Calculated properties

ωB97X-D3(BJ) run on pre-reactive complex for gas-phase ligand exchange between InHF₂ and BH₃ to form InH₂F and BH₂F, singlet finished: In-F distance (bond that the reaction breaks) = 1.93 Å, In-F Mayer bond order (bond that the reaction breaks) = 0.89, B-H distance (bond that the reaction breaks) = 1.30 Å, B-H Mayer bond order (bond that the reaction breaks) = 0.59, In-H distance (bond that the reaction forms) = 1.94 Å, In-H Mayer bond order (bond that the reaction forms) = 0.35